formula  symmetry  method  remark  top zone-centre optical mode [1/cm]
Fe8Co2SnSi  I4/mmm  DFT (r2SCAN)  without LO-TO splitting  309